Calculated properties

ωB97M-V//r2SCAN+rVV10 run on α-cristobalite SiO2(101) with 4.9 single silanols per nm², reaction O-H* + Ni(dmap)2 → O-Ni(dmap)* + Hdmap (first ligand exchange; dmap = 1-dimethylamino-2-propoxo), 1.63 nm² cell (remark: r2SCAN+rVV10 missed its lab check on barriers; a lower path may exist; a spin crossing wasn't calculated) finished: activation barrier relative to the adsorbed state = 0.20 eV, TS energy vs. separated reactants = -1.61 eV, ΔE‡_rev (adsorbed products) = 0.36 eV, maximum uphill energy along the full pathway through desorption, from any state to any later one = 1.70 eV
RPBE//r2SCAN+rVV10 run on (2×1) Si(100) with one chlorine atom chemisorbed on each atom of the surface dimers, etch step (*Si)2(*SiCl)CCl + HCl(g) → (*Si)2CHCl + *SiCl2 (HCl breaking the C-Si dimer bond; C in place of the reacting Si atom), 1.18 nm² cell (remark: r2SCAN+rVV10 missed its lab check on barriers; a lower path may exist) finished: activation barrier relative to the adsorbed reactants = 2.29 eV, ETS (relative to separated reactants) = 2.34 eV, reverse barrier = 2.75 eV, overall energy barrier (largest rise from any state to a later one) = 2.34 eV
rev-vdW-DF2//r2SCAN+rVV10 run on α-AlF3(01-12) with one added AlF3 unit, ligand transfer F* + GeCl4 → Cl* + GeFCl3, which hands Cl to the added Al atom (originally bonded to 5 F), 1.92 nm² cell (remark: r2SCAN+rVV10 missed its lab check on barriers; a higher saddle may lie on the way; a lower path may exist; the barrier may be largely the molecule's release from another site) finished: activation barrier relative to the adsorbed state = 1.19 eV, ETS relative to the separated reactants = 0.66 eV, barrier for the reverse step, starting from the adsorbed products = 0.36 eV
r2SCAN+rVV10 run on RuAl(110) surface carrying 1.0 Cl atoms per nm² on its terrace, etch step *Ru + *Cl → RuCl(g) (the Ru is an adatom, and takes Cl from the terrace), 1.00 nm² cell (remark: not checked against measurements; r2SCAN+rVV10's magnetism here may be an artefact) finished: reaction barrier = 0.31 eV
r2SCAN on r2SCAN+rVV10 geometries run on amorphous TiSi2O6, reaction Si-O + NH3 → Si-NH2 + H-O of one molecule with one Si-O bond, at one 1.6 Å bond picked as typical, with the attacked Si bonded to 4 O, and the leaving O to 1 Si and 2 Ti at angles of 100° and 151° to the bond (remark: barely checked against measurements; a learned potential made the glass; other bonds change too; probably about 0.2 eV too low, to judge by coupled cluster on molecules; the search is unsure in glasses with a metal; includes the molecule's move from another atom, where it may react more easily; the attacked bond doesn't fully break) finished: reaction barrier measured from the molecule's most stable state beside the bond = 2.16 eV
ωB97M-V//r2SCAN+rVV10 with a CCSD(T) cluster correction run on Cl-covered Ge(110), reaction PH3(g) + Cl* → PH2* + HCl(g) (exchange with a surface group; the two bonds swap partners) at a surface Ge atom, 1.36 nm² cell (remark: not checked against measurements; includes the strain of a crowded layer) finished: activation barrier relative to the adsorbed state = 2.18 eV, TS energy vs. separated reactants = 1.98 eV, ΔE‡_rev (adsorbed products) = 2.22 eV, maximum uphill energy along the full pathway through desorption, from any state to any later one = 2.18 eV
r2SCAN+rVV10 run on AlN(10-10) with full NH2 coverage of the surface Al sites and full H coverage of the surface N sites (one per site), reaction N-H* + N-Ta(NH2)4* → (N)2Ta(NH2)3* + NH3 (condensation; following N-H* + TaCl5 → N-TaCl4* + HCl and then N-TaCl4* + NH3 → N-TaCl3(NH2)* + HCl and then N-TaCl3(NH2)* + NH3 → N-TaCl2(NH2)2* + HCl and then N-TaCl2(NH2)2* + NH3 → N-TaCl(NH2)3* + HCl and then N-TaCl(NH2)3* + NH3 → N-Ta(NH2)4* + HCl; the grafted Ta is bonded to one N of the surface), 0.93 nm² cell (remark: not checked against measurements; a surface group had already gained or lost an atom, unlike in the equation; the starting fragment isn't quite the equation's) finished: barrier height with respect to an intermediate = 0.54 eV, activation energy of the reverse reaction starting from an intermediate = 0.52 eV
r2SCAN+rVV10 run on θ-phase TaN(0001) with one monolayer of NH occupying the lattice sites of the next N layer, reaction N-H* + Ta(NtBu)(NEtMe)3 → N-Ta(NtBu)(NEtMe)2* + HNEtMe (first ligand exchange), 0.89 nm² cell (remark: this method missed its lab check on barriers; a higher saddle may lie on the way; crowded by its periodic images; its electronic state is in doubt) finished: activation barrier relative to the adsorbed state = 1.19 eV, TS energy vs. separated reactants = -0.24 eV, ΔE‡_rev (adsorbed products) = 0.18 eV
RPBE//r2SCAN+rVV10 run on non-crystalline Si3N4 with areal densities of 4.3 fluorine atoms/nm² and 4.3 NH groups/nm², etch step (*N)3SiF + CH3F(g) → (*N)2SiF2 + *N(CH3) (CH3F breaking the Si-N back bond), at the Si that starts bonded to F at 1.58, N at 1.73, N at 1.77 and N at 1.80 Å, whose 1.80 Å bond breaks, 1.16 nm² cell (remark: r2SCAN+rVV10 missed its lab check on barriers; a lower path may exist; a structure isn't fully relaxed; its edge-sharing tetrahedra may be unusually reactive; one patch of a glass that a learned potential made; one site of one small amorphous model; the surface is metastable, as it has a lower form) finished: activation barrier relative to the adsorbed reactants = 2.44 eV, ETS (relative to separated reactants) = 2.42 eV, reverse barrier = 2.63 eV, overall energy barrier (largest rise from any state to a later one) = 2.44 eV
HSE06-D3(BJ)//r2SCAN+rVV10 run on α-PdCl2 (110), ligand transfer Cl* + Zn(C2H5)2 → C2H5* + ZnCl(C2H5), which hands C2H5 to a top Pd atom (originally bonded to 4 Cl), 1.55 nm² cell (remark: r2SCAN+rVV10 missed its lab check on barriers) finished: activation barrier relative to the adsorbed state = 0.83 eV, ETS relative to the separated reactants = 0.09 eV, barrier for the reverse step, starting from the adsorbed products = 1.09 eV, effective activation energy Ea,eff (largest uphill climb from any state to a later one, desorption included) = 0.83 eV
r2SCAN+rVV10 run on hydroxyl-terminated hexagonal La2O3(0001) with a surface OH density of 10.0 nm⁻², reaction O-Zr(C5H5)(NMe2)2* + H2O → O-Zr(C5H5)(NMe2)(OH)* + HNMe2 (co-reactant's ligand exchange; following O-H* + ZrCp(NMe2)3 → O-Zr(C5H5)(NMe2)2* + HNMe2; the grafted Zr is bonded to one O and one OH of the surface), 1.20 nm² cell (remark: this method missed its lab check on barriers; the barrier may be largely the molecule's release from another site) finished: activation barrier relative to the adsorbed state = 0.43 eV, TS energy vs. separated reactants = -0.45 eV, ΔE‡_rev (adsorbed products) = 0.68 eV
PBE0-D3(BJ) on r2SCAN+rVV10 geometries run on a-Na2Si2O5, reaction Na-O + NH3 → Na-NH2 + H-O of one molecule with one Na-O bond, at one 2.24 Å bond picked as typical, with the attacked Na bonded to 5 O, and the leaving O to 1 Si and 3 Na at angles of 86°, 116° and 120° to the bond (remark: barely checked against measurements; a learned potential made the glass; other bonds change too; probably about 0.2 eV too low, to judge by coupled cluster on molecules; the search is unsure in glasses with a metal; the attacked bond doesn't fully break; a higher saddle may lie on the way) finished: reaction barrier measured from the molecule's most stable state beside the bond = 1.61 eV
r2SCAN+rVV10 run on otherwise clean AlAs(110), reaction H* + H* → H2(g) (recombinative desorption) at two bonded surface atoms (Al-H and As-H), 1.36 nm² cell (remark: this method missed its lab check on barriers; a higher saddle may lie on the way) finished: energy barrier = 1.15 eV, ΔE‡_rev (adsorbed products → TS) = 1.03 eV
rev-vdW-DF2//r2SCAN+rVV10 run on clean InN(11-20), reaction GeH4(g) → GeH3* + H* (dissociative adsorption; GeH3 goes to the N atom and H to the In atom) at two bonded surface atoms (bare In and bare N), 1.40 nm² cell (remark: r2SCAN+rVV10 missed its lab check on barriers) finished: activation barrier relative to the adsorbed state = 0.65 eV, TS energy vs. separated reactants = 0.26 eV, reverse barrier = 1.58 eV, overall energy barrier (largest rise from any state to a later one) = 0.65 eV
RPBE//r2SCAN+rVV10 run on bare rutile TiO2(110), reaction InMe3 → InMe2* + Me* (dissociative adsorption), 1.15 nm² cell (remark: r2SCAN+rVV10 missed its lab check on barriers; sensitive to the slab's thickness) finished: activation barrier relative to the adsorbed state = 0.07 eV, TS energy vs. separated reactants = 0.44 eV, reverse barrier = 0.35 eV, overall energy barrier (largest rise from any state to a later one) = 0.44 eV
r2SCAN on r2SCAN+rVV10 geometries run on a-SnO2, reaction Sn-O + HBr → Sn-Br + H-O of one molecule with one Sn-O bond, at one 2.05 Å bond picked as typical, with the attacked Sn bonded to 6 O, and the leaving O to 3 Sn at angles of 102° and 130° to the bond (remark: barely checked against measurements; a learned potential made the glass; other bonds change too; probably about 0.2 eV too low, to judge by coupled cluster on molecules; the search is unsure in glasses with a metal) finished: reaction barrier measured from the molecule's most stable state beside the bond = 0.08 eV
PBE0-D3(BJ) on r2SCAN+rVV10 geometries run on a-InGaZnO4, reaction Ga-O + H2O → Ga-OH + H-O of one molecule with one Ga-O bond, at one 1.87 Å bond picked as typical, with the attacked Ga bonded to 5 O, and the leaving O to 1 Ga, 2 Zn and 1 In at angles of 103°, 106° and 131° to the bond (remark: barely checked against measurements; a learned potential made the glass; other bonds change too; probably about 0.2 eV too low, to judge by coupled cluster on molecules; the search is unsure in glasses with a metal; includes the molecule's move from another atom, where it may react more easily; the attacked bond doesn't fully break) finished: reaction barrier measured from the molecule's most stable state beside the bond = 1.14 eV
RPBE//r2SCAN+rVV10 run on Si0.5Ge0.5(100)-(2×1), with one Cl on each dimer atom, etch step (*Ge)SiCl3 + Cl(g) → *Ge• + SiCl4(g) (Cl• breaking the last Si-Ge back bond, from the Si side; once the site has reacted with 2 Cl2), at a site where one Si atom starts bonded to Cl at 2.07, Cl at 2.07, Cl at 2.09, Cl at 2.68, Ge at 2.55 Å, 1.22 nm² cell (remark: r2SCAN+rVV10 missed its lab check on barriers; includes the strain of a crowded layer; one random arrangement of the alloy; semilocal DFT tends to lower or remove radicals' barriers) finished: activation barrier relative to the adsorbed state = 0.45 eV
RPBE//r2SCAN+rVV10 run on H-covered GaP(001)-2×2, reaction Ga(C2H5)3(g) + H* → Ga(C2H5)2* + C2H6(g) (exchange with a surface group; the molecule's C atom bonds to the surface group's H atom, and the rest of the molecule stays on the surface) at a surface P atom, one H on each dimer, 1.18 nm² cell (remark: not checked against measurements) finished: activation barrier relative to the adsorbed state = 0.67 eV, TS energy vs. separated reactants = 0.95 eV, ΔE‡_rev (adsorbed products) = 1.24 eV
r2SCAN+rVV10 run on amorphous Al2O3 with a surface F coverage of 7.2 nm⁻², etch step *AlF2 + HF(g) → *AlF2-F + H (on 1 O) (HF splitting its H-F bond), at a site with one Al that starts bonded to F at 1.65, F at 1.72, O at 1.79 and O at 1.82 Å, 1.11 nm² cell (remark: not checked against measurements; a higher saddle may lie on the way; a lower path may exist; one patch of a glass that a learned potential made; one site of one small amorphous model; the surface is metastable, as it has a lower form) finished: activation barrier relative to the adsorbed reactants = 0.91 eV, ETS (relative to separated reactants) = -0.10 eV, reverse barrier = 1.00 eV
PBE0-D3(BJ) on r2SCAN+rVV10 geometries run on a-ZnSnO3, reaction Zn-O + H2 → Zn-H + H-O of one molecule with one Zn-O bond, at one 2.07 Å bond picked for a low transition state, with the attacked Zn bonded to 4 O, and the leaving O to 3 Zn and 1 Sn at angles of 97°, 111° and 125° to the bond (remark: barely checked against measurements; a learned potential made the glass; other bonds change too; probably about 0.2 eV too low, to judge by coupled cluster on molecules; the search is unsure in glasses with a metal; reducing the cations instead may be far more favourable) finished: reaction barrier measured from the molecule's most stable state beside the bond = 0.37 eV
ωB97M-V//r2SCAN+rVV10 run on (10-10) surface of LaCl3, ligand transfer Cl* + Zn(C2H5)2 → C2H5* + ZnCl(C2H5), which hands C2H5 to a top La atom (originally bonded to 8 Cl), 1.96 nm² cell (remark: r2SCAN+rVV10 missed its lab check on barriers; a lower path may exist) finished: activation barrier relative to the adsorbed state = 1.51 eV, ETS relative to the separated reactants = 0.53 eV, barrier for the reverse step, starting from the adsorbed products = 0.55 eV, effective activation energy Ea,eff (largest uphill climb from any state to a later one, desorption included) = 2.01 eV
ωB97M-V//r2SCAN+rVV10 run on otherwise clean GaAs(110) surface, reaction H* + H* → H2(g) (recombinative desorption) at two bonded surface atoms (In-H and As-H), 1.35 nm² cell (remark: r2SCAN+rVV10 missed its lab check on barriers; a higher saddle may lie on the way) finished: energy barrier = 1.74 eV, ΔE‡_rev (adsorbed products) = 1.77 eV
rev-vdW-DF2//r2SCAN+rVV10 run on (111)A-oriented GaAs with a clean 2×2 surface, reaction PH3(g) → PH2* + H* (dissociative adsorption; PH2 goes to the Ga atom and H to the As atom) at two bonded surface atoms (bare Ga and bare As), 1.66 nm² cell (remark: r2SCAN+rVV10 missed its lab check on barriers) finished: activation barrier relative to the adsorbed state = 1.21 eV, TS energy vs. separated reactants = 0.79 eV, reverse barrier = 0.90 eV
ωB97M-V//r2SCAN+rVV10 run on otherwise clean GaN(10-10) surface, reaction GaCl2* + H* → GaCl* + HCl(g) (elimination from an adsorbed fragment; the group's Cl leaves with the other site's H) at two bonded surface atoms (Ga-H and N-GaCl2), 1.32 nm² cell (remark: not checked against measurements; the products lie above the transition state; the saddle covers only part of the step; the surface rearranged as it relaxed) finished: energy barrier = 0.71 eV, maximum uphill energy along the full pathway through desorption, from any state to any later one = 1.85 eV
rev-vdW-DF2//r2SCAN+rVV10 run on amorphous AlOF, ligand transfer F* + GeCl4 → Cl* + GeFCl3, which hands Cl to a top Al atom (originally bonded to 4 F and 2 O), 1.39 nm² cell (remark: r2SCAN+rVV10 missed its lab check on barriers; one site of one small amorphous model; the starting site has a lower form) finished: activation barrier relative to the adsorbed state = 0.94 eV, ETS relative to the separated reactants = 0.52 eV, barrier for the reverse step, starting from the adsorbed products = 0.90 eV, effective activation energy Ea,eff (largest uphill climb from any state to a later one, desorption included) = 0.94 eV
rev-vdW-DF2//r2SCAN+rVV10 run on hydroxylated β-Ga2O3(010), with 5.8 terminal OH and 5.8 bridging OH per nm², reaction O-InMe(dmp)* + H2O → O-In(OH)(dmp)* + CH4 (co-reactant's ligand exchange; following O-H* + InMe2(dmp) → O-InMe(dmp)* + CH4; the grafted In is bonded to two OH of the surface; dmp = 3-dimethylaminopropyl), 1.37 nm² cell (remark: r2SCAN+rVV10 missed its lab check on barriers; a higher saddle may lie on the way; the barrier may be largely the molecule's release from another site) finished: activation barrier relative to the adsorbed state = 1.35 eV, TS energy vs. separated reactants = 0.65 eV, ΔE‡_rev (adsorbed products) = 1.56 eV
rev-vdW-DF2//r2SCAN+rVV10 run on (10-14) surface of MgCl2, ligand transfer Cl* + Hdmae → dmae* + HCl (dmae = 2-dimethylaminoethoxide), which hands dmae to a top Mg atom (originally bonded to 5 Cl), 1.56 nm² cell (remark: r2SCAN+rVV10 missed its lab check on barriers; a lower path may exist) finished: activation barrier relative to the adsorbed state = 1.19 eV, ETS relative to the separated reactants = -0.14 eV, barrier for the reverse step, starting from the adsorbed products = 0.52 eV
PBE0-D3(BJ) on r2SCAN+rVV10 geometries run on amorphous hydrogenated silicon carbide (a-SiC:H) containing 42 at.% hydrogen (Si40C44H60 model), reaction Si-CH3 + H2S → Si-SH + CH4 of one molecule with one Si-CH3 bond, at the bond with the lowest transition state found (remark: barely checked against measurements; the glass is a bond-switching model; probably about 0.2 eV too low, to judge by coupled cluster on molecules) finished: reaction barrier measured from the molecule's most stable state beside the bond = 1.98 eV
PBE0-D3(BJ) on r2SCAN+rVV10 geometries run on a-ZrO2, reaction Zr-O + H2S → Zr-SH + H-O of one molecule with one Zr-O bond, at the bond with the lowest transition state found (remark: barely checked against measurements; a learned potential made the glass; probably about 0.2 eV too low, to judge by coupled cluster on molecules; the search is unsure in glasses with a metal; the molecule may have easier ways to react; the attacked bond doesn't fully break; includes the molecule's move from another atom, where it may react more easily) finished: reaction barrier measured from the molecule's most stable state beside the bond = 0.24 eV